First-principles data

We ran PBEsol ΔSCF on r²SCAN+rVV10 geometries on a C atom (bonded to 3 H and C) of intact adsorbed BuOH on dried amorphous SiO2, with strained, exposed Si and 1.4 free OH per nm² (coverage 0.69 per nm²) (remark: its lab check passed, but had no case like this; one small patch, and a learned potential made the glass; the surface is metastable, as it has a lower form) and found that its C 1s XPS binding energy referred to the vacuum level of the surface before adsorption and calibrated to a single measured peak is 290.51 eV.